In8As7Sb [P-4m2, #115] was studied in PET-OMAD-S (machine-learned potential), where its volume equals 29.0 Å³ per atom.